(010) MgY2HfO6 surface (P21/c, No. 14), slab thickness = 11.3 Å by DFT-PBEsol => calculated band gap 3.39 eV